DFT results

When Al3GaPAsSb2 (Amm2, no. 38) is calculated with HSE03, the effective mass of electrons is 0.14 m_0.